DFT results

DFT-HSE06 predicts that Ba₄TeSeH₄ in Cmmm, no. 65 (remark: doubtful: it includes the strain energy of another functional's geometry) has an enthalpy of mixing ΔH_mix from the I4/mmm end members Ba₂TeH₂ and Ba₂SeH₂ of 10.25 meV atom⁻¹.
PET-OMat-S (machine-learned potential) predicts that Ir₃EuB₂ in P6/mmm, no. 191 has a VRH shear modulus G of 125.3 GPa, a Young's modulus (Voigt–Reuss–Hill average) of 317.1 GPa, a C11 of 389.8 GPa, a C12 of 122.2 GPa, a C13 of 154.9 GPa and a C33 of 387.9 GPa.